Simulation summary

Crystal & Symmetry & Functional & Remark & Result & expt. \\
\hline
AgBiTe$_{2}$ & R-3m, #166 & PET-OMAD-S (machine-learned potential) & - & shear modulus (VRH average) 18.17 GPa; isotropic Young's modulus in the Voigt–Reuss–Hill (VRH) scheme 48.67 GPa; C$_{11}$ 77.01 GPa; C$_{12}$ 35.36 GPa; C$_{13}$ 42.94 GPa; C$_{33}$ 58.73 GPa & - \\
Co$_{4}$Cu$_{3}$Ge$_{2}$ & P-3m1, #164 & r2SCAN & doubtful & shear modulus (VRH average) 66.25 GPa; isotropic Young's modulus in the Voigt–Reuss–Hill (VRH) scheme 176.4 GPa; C$_{11}$ 310.9 GPa; C$_{12}$ 134.7 GPa; C$_{13}$ 92.71 GPa; C$_{33}$ 308.3 GPa & - \\
AsAu$_{2}$BaCaP & C2/m, #12 & PBEsol & - & shear modulus (VRH average) 36.93 GPa; isotropic Young's modulus in the Voigt–Reuss–Hill (VRH) scheme 93.75 GPa; highest zone-center phonon frequency of the computed cell 283.6 cm^-1; mixing enthalpy with respect to P-3m1 BaCaAu$_{2}$As$_{2}$ and P-3m1 BaCaAu$_{2}$P$_{2}$ 0.351 meV atom⁻¹; Poisson's ratio (Voigt–Reuss–Hill average) 0.269; v$_{L}$ (polycrystal) 3.803 km s⁻¹ & - \\
AgI$_{3}$Mg & R-3, #148 & PET-MAD-S 1.6 (machine-learned potential) & - & shear modulus (VRH average) 6.25 GPa; isotropic Young's modulus in the Voigt–Reuss–Hill (VRH) scheme 16.37 GPa; C$_{11}$ 42.88 GPa; C$_{12}$ 20.37 GPa; C$_{13}$ 4.83 GPa; C$_{33}$ 12.78 GPa & - \\
AlAs$_{2}$Ga$_{2}$In$_{2}$Sb$_{3}$ & Cm, #8 & PBEsol & - & shear modulus (VRH average) 28.64 GPa; isotropic Young's modulus in the Voigt–Reuss–Hill (VRH) scheme 72.80 GPa; highest zone-center phonon frequency of the computed cell 316.9 cm^-1; mixing enthalpy with respect to Cm Ga$_{4}$AlAs$_{2}$Sb$_{3}$ and Cm In$_{4}$AlAs$_{2}$Sb$_{3}$ 2.978 meV atom⁻¹; Poisson's ratio (Voigt–Reuss–Hill average) 0.271; hardness (Vickers, empirical estimate) 4.325 GPa & - \\
PdY$_{3}$Zn$_{2}$ & P4/mmm, #123 & PET-OMat-S (machine-learned potential) & - & shear modulus (VRH average) 31.56 GPa; isotropic Young's modulus in the Voigt–Reuss–Hill (VRH) scheme 81.74 GPa; C$_{11}$ 104.7 GPa; C$_{12}$ 51.41 GPa; C$_{13}$ 46.85 GPa; C$_{33}$ 99.44 GPa & - \\
MgHg2ZnTe4 & R3m & PBEsol & - & shear modulus (VRH average) 14.55 GPa; isotropic Young's modulus in the Voigt–Reuss–Hill (VRH) scheme 39.09 GPa; C$_{11}$ 64.95 GPa; C$_{12}$ 32.21 GPa; C$_{13}$ 27.76 GPa; C$_{33}$ 69.45 GPa & - \\
AlGaS$_{6}$Zn$_{3}$ & R3m, #160 & PBEsol & - & shear modulus (VRH average) 28.05 GPa; isotropic Young's modulus in the Voigt–Reuss–Hill (VRH) scheme 74.33 GPa; C$_{11}$ 113.7 GPa; C$_{12}$ 58.46 GPa; C$_{13}$ 44.38 GPa; C$_{33}$ 115.0 GPa & - \\
Ag$_{3}$AlIn$_{2}$Te$_{6}$ & C2, #5 & SevenNet-0 (machine-learned potential) & - & shear modulus (VRH average) 10.54 GPa; isotropic Young's modulus in the Voigt–Reuss–Hill (VRH) scheme 28.84 GPa; Poisson's ratio (Voigt–Reuss–Hill average) 0.368; v$_{L}$ (polycrystal) 3.036 km s⁻¹; transverse sound velocity v$_{t}$ of the polycrystalline aggregate 1.387 km s⁻¹; elastic Debye temperature θ$_{D}$ 143.7 K & - \\
CaMg$_{2}$O$_{4}$V & Cmmm, #65 & PET-OMat-S (machine-learned potential) & not the ground state & shear modulus (VRH average) 96.55 GPa; isotropic Young's modulus in the Voigt–Reuss–Hill (VRH) scheme 233.4 GPa; highest zone-center phonon frequency of the computed cell 561.9 cm^-1; mixing enthalpy with respect to Cmmm Mg$_{3}$VO$_{4}$ and Cmmm Ca$_{3}$VO$_{4}$ 64.74 meV atom⁻¹; Poisson's ratio (Voigt–Reuss–Hill average) 0.209; v$_{L}$ (polycrystal) 8.317 km s⁻¹ & - \\
Cu$_{2}$S$_{3}$Zr & C2/m, #12 & PET-OMAD-S+D3(BJ) (machine-learned potential) & - & shear modulus (VRH average) 28.15 GPa; isotropic Young's modulus in the Voigt–Reuss–Hill (VRH) scheme 74.41 GPa; Poisson's ratio (Voigt–Reuss–Hill average) 0.322; v$_{L}$ (polycrystal) 4.575 km s⁻¹; transverse sound velocity v$_{t}$ of the polycrystalline aggregate 2.345 km s⁻¹; elastic Debye temperature θ$_{D}$ 304.1 K & - \\
Al$_{4}$AuMg & C2/m, #12 & EAM (force field) & - & shear modulus (VRH average) 9.28 GPa; isotropic Young's modulus in the Voigt–Reuss–Hill (VRH) scheme 26.86 GPa; Poisson's ratio (Voigt–Reuss–Hill average) 0.447; v$_{L}$ (polycrystal) 4.301 km s⁻¹; transverse sound velocity v$_{t}$ of the polycrystalline aggregate 1.334 km s⁻¹; elastic Debye temperature θ$_{D}$ 174.4 K & - \\
rock-salt InP & Fm-3m, #225 & PET-OMAD-S (machine-learned potential) & - & shear modulus (VRH average) 37.85 GPa; isotropic Young's modulus in the Voigt–Reuss–Hill (VRH) scheme 98.11 GPa; C$_{11}$ 171.4 GPa; C$_{12}$ 34.64 GPa; C$_{44}$ 24.91 GPa; Poisson's ratio (Voigt–Reuss–Hill average) 0.296 & InP (F-43m): Young's modulus 89 GPa, Poisson's ratio 0.36; InP (zincblende, F-43m): shear modulus 36.5 GPa (isotropic polycrystal average) \\
AlAs$_{3}$GaIn$_{2}$Sb & Cm, #8 & PET-OMat-S (machine-learned potential) & - & shear modulus (VRH average) 28.21 GPa; isotropic Young's modulus in the Voigt–Reuss–Hill (VRH) scheme 71.40 GPa; highest zone-center phonon frequency of the computed cell 333.0 cm^-1; mixing enthalpy with respect to Cm In$_{2}$Al$_{2}$SbAs$_{3}$ and Cm In$_{2}$Ga$_{2}$SbAs$_{3}$ 8.892 meV atom⁻¹; Poisson's ratio (Voigt–Reuss–Hill average) 0.265; hardness (Vickers, empirical estimate) 4.260 GPa & - \\
AlAsO$_{6}$Sr$_{2}$ & Fm-3m, #225 & r2SCAN & - & shear modulus (VRH average) 133.5 GPa; isotropic Young's modulus in the Voigt–Reuss–Hill (VRH) scheme 323.9 GPa; Poisson's ratio (Voigt–Reuss–Hill average) 0.213; v$_{L}$ (polycrystal) 7.961 km s⁻¹; transverse sound velocity v$_{t}$ of the polycrystalline aggregate 4.809 km s⁻¹ & - \\
BCaNPt & P4/nmm, #129 & PET-OMAD-S (machine-learned potential) & - & shear modulus (VRH average) 67.79 GPa; isotropic Young's modulus in the Voigt–Reuss–Hill (VRH) scheme 176.2 GPa; C$_{11}$ 211.7 GPa; C$_{12}$ 128.0 GPa; C$_{13}$ 92.15 GPa; C$_{33}$ 273.9 GPa & - \\
CdZn2Se2Te & Cmc21 & Stillinger-Weber (force field) & - & shear modulus (VRH average) 29.59 GPa; isotropic Young's modulus in the Voigt–Reuss–Hill (VRH) scheme 76.66 GPa; Poisson's ratio (Voigt–Reuss–Hill average) 0.295; v$_{L}$ (polycrystal) 4.270 km s⁻¹; transverse sound velocity v$_{t}$ of the polycrystalline aggregate 2.301 km s⁻¹; elastic Debye temperature θ$_{D}$ 257.6 K & - \\
stannite-type Cu$_{2}$HgSiTe$_{4}$ & - & PBEsol & - & shear modulus (VRH average) 22.49 GPa; isotropic Young's modulus in the Voigt–Reuss–Hill (VRH) scheme 59.54 GPa; C$_{11}$ 75.94 GPa; C$_{12}$ 46.22 GPa; C$_{13}$ 47.35 GPa; C$_{33}$ 72.62 GPa & - \\
HgSe$_{2}$Zn & Pmc2$_{1}$, #26 & MACE-MPA-0 (machine-learned potential) & - & shear modulus (VRH average) 17.26 GPa; isotropic Young's modulus in the Voigt–Reuss–Hill (VRH) scheme 46.23 GPa; Poisson's ratio (Voigt–Reuss–Hill average) 0.339; v$_{L}$ (polycrystal) 3.302 km s⁻¹; transverse sound velocity v$_{t}$ of the polycrystalline aggregate 1.630 km s⁻¹; elastic Debye temperature θ$_{D}$ 181.4 K & - \\
P$_{3}$Y$_{2}$Zr & I4/mmm, #139 & MACE-MPA-0 (machine-learned potential) & - & shear modulus (VRH average) 73.77 GPa; isotropic Young's modulus in the Voigt–Reuss–Hill (VRH) scheme 179.1 GPa; C$_{11}$ 192.3 GPa; C$_{12}$ 88.86 GPa; C$_{13}$ 28.09 GPa; C$_{33}$ 264.0 GPa & - \\
InScSe$_{2}$ & P6$_{3}$/mmc, #194 & MACE-MPA-0 (machine-learned potential) & - & shear modulus (VRH average) 23.48 GPa; isotropic Young's modulus in the Voigt–Reuss–Hill (VRH) scheme 57.33 GPa; C$_{11}$ 67.91 GPa; C$_{12}$ 17.11 GPa; C$_{13}$ 17.67 GPa; C$_{33}$ 67.25 GPa & - \\
WMoPt2 & I4/mmm & PET-OMAD-S (machine-learned potential) & - & shear modulus (VRH average) 154.4 GPa; isotropic Young's modulus in the Voigt–Reuss–Hill (VRH) scheme 394.3 GPa; C$_{11}$ 433.6 GPa; C$_{12}$ 270.1 GPa; C$_{13}$ 191.6 GPa; C$_{33}$ 474.6 GPa & - \\
Rh$_{3}$Ru & Pmmm, #47 & PET-MAD-S 1.6 (machine-learned potential) & - & shear modulus (VRH average) 159.2 GPa; isotropic Young's modulus in the Voigt–Reuss–Hill (VRH) scheme 394.9 GPa; Poisson's ratio (Voigt–Reuss–Hill average) 0.240; v$_{L}$ (polycrystal) 6.098 km s⁻¹; transverse sound velocity v$_{t}$ of the polycrystalline aggregate 3.566 km s⁻¹; elastic Debye temperature θ$_{D}$ 493.4 K & Rh0.75Ru0.25 (alloy, Fm-3m): Debye temperature 396.9 K (calorimetric, from 1.4 to 4.2 K data, low-temperature specific heat) \\
GaRh$_{6}$Sn$_{4}$Zn & P6/mmm, #191 & MACE-MPA-0 (machine-learned potential) & - & shear modulus (VRH average) 51.45 GPa; isotropic Young's modulus in the Voigt–Reuss–Hill (VRH) scheme 134.1 GPa; C$_{11}$ 171.8 GPa; C$_{12}$ 81.22 GPa; C$_{13}$ 71.12 GPa; C$_{33}$ 235.8 GPa & - \\
Cu$_{3}$PY & I4mm, #107 & PET-OMAD-S (machine-learned potential) & - & shear modulus (VRH average) 53.39 GPa; isotropic Young's modulus in the Voigt–Reuss–Hill (VRH) scheme 139.0 GPa; C$_{11}$ 178.6 GPa; C$_{12}$ 82.20 GPa; C$_{13}$ 88.00 GPa; C$_{33}$ 177.1 GPa & - \\
InPtSn & F-43m, #216 & PET-OMAD-S (machine-learned potential) & - & shear modulus (VRH average) 24.78 GPa; isotropic Young's modulus in the Voigt–Reuss–Hill (VRH) scheme 68.52 GPa; highest zone-center phonon frequency of the computed cell 166.1 cm^-1; mixing enthalpy with respect to Fm-3m PtSn$_{2}$ and Fm-3m PtIn$_{2}$ -31.33 meV atom⁻¹; Poisson's ratio (Voigt–Reuss–Hill average) 0.382; v$_{L}$ (polycrystal) 3.458 km s⁻¹ & - \\
Cd2HgZn3Se6 & P3m1 & Stillinger-Weber (force field) & - & shear modulus (VRH average) 27.22 GPa; isotropic Young's modulus in the Voigt–Reuss–Hill (VRH) scheme 70.89 GPa; C$_{11}$ 108.1 GPa; C$_{12}$ 44.69 GPa; C$_{13}$ 36.02 GPa; C$_{33}$ 91.75 GPa & - \\
BaHfO$_{6}$Sc$_{2}$ & R3, #146 & PBEsol & - & shear modulus (VRH average) 68.07 GPa; isotropic Young's modulus in the Voigt–Reuss–Hill (VRH) scheme 176.9 GPa; C$_{11}$ 272.4 GPa; C$_{12}$ 115.0 GPa; C$_{13}$ 87.86 GPa; C$_{33}$ 213.2 GPa & - \\
Au$_{2}$MoTa & Pmmm, #47 & MACE-MPA-0 (machine-learned potential) & - & shear modulus (VRH average) 65.40 GPa; isotropic Young's modulus in the Voigt–Reuss–Hill (VRH) scheme 178.3 GPa; Poisson's ratio (Voigt–Reuss–Hill average) 0.363; v$_{L}$ (polycrystal) 4.310 km s⁻¹; transverse sound velocity v$_{t}$ of the polycrystalline aggregate 1.997 km s⁻¹; elastic Debye temperature θ$_{D}$ 260.5 K & - \\
Tl2Ag2SeTe & P-6m2 & PBEsol & - & shear modulus (VRH average) 15.06 GPa; isotropic Young's modulus in the Voigt–Reuss–Hill (VRH) scheme 40.09 GPa; C$_{11}$ 88.54 GPa; C$_{12}$ 60.13 GPa; C$_{13}$ 25.31 GPa; C$_{33}$ 31.84 GPa & - \\
Si$_{4}$TiZr$_{3}$ & Cm, #8 & PET-MAD-S 1.6 (machine-learned potential) & - & shear modulus (VRH average) 87.88 GPa; isotropic Young's modulus in the Voigt–Reuss–Hill (VRH) scheme 216.1 GPa; highest zone-center phonon frequency of the computed cell 421.4 cm^-1; mixing enthalpy with respect to Cmcm ZrSi and Cmcm TiSi 29.47 meV atom⁻¹; Poisson's ratio (Voigt–Reuss–Hill average) 0.230; v$_{L}$ (polycrystal) 6.882 km s⁻¹ & - \\
FKRb$_{2}$Te & P4/mmm, #123 & SevenNet-l3i5 (machine-learned potential) & - & shear modulus (VRH average) 8.88 GPa; isotropic Young's modulus in the Voigt–Reuss–Hill (VRH) scheme 23.14 GPa; C$_{11}$ 34.03 GPa; C$_{12}$ 10.81 GPa; C$_{13}$ 14.13 GPa; C$_{33}$ 30.38 GPa & - \\